* Mn<sub>2</sub>NiPd [I4/mmm, tetragonal]: PBE mass density 8.65 g/cm3, energy relative to competing phases 38 meV/atom, cohesive energy per atom 4.25 eV per atom, total DOS at the Fermi energy 0.17 per eV per atom
* tetragonal SrC2 [I4/mmm]: r²SCAN mass density 3.24 g/cm3, cohesive energy per atom 5.81 eV per atom; vs measured: density 3.2 g/cm³ (tetragonal)
* HfTa<sub>5</sub>SnSb [Pmm2, orthorhombic]: r²SCAN mass density 14.56 g/cm3, cohesive energy per atom 6.61 eV per atom, total DOS at the Fermi energy 1.07 per eV per atom
* FeCoB [P6<sub>2</sub>22, hexagonal]: r²SCAN mass density 7.87 g/cm3, energy relative to competing phases 39 meV/atom, cohesive energy per atom 5.41 eV per atom, total DOS at the Fermi energy 0.45 per eV per atom
* TmNi2Be3 [P6/mmm, No. 191]: PBE mass density 7.20 g/cm3, energy relative to competing phases 8 meV/atom, total DOS at the Fermi energy 0.46 per eV per atom
* MgBe<sub>2</sub>O<sub>3</sub> [P3m1, trigonal]: r²SCAN mass density 2.95 g/cm3, cohesive energy per atom 5.71 eV per atom
* Ag<sub>4</sub>NiO<sub>2</sub>F [C2/m, monoclinic]: PBEsol mass density 8.85 g/cm3, total DOS at the Fermi energy 0.30 per eV per atom
* Be2NF [Ima2]: PBE mass density 2.21 g/cm3, cohesive energy per atom 5.24 eV per atom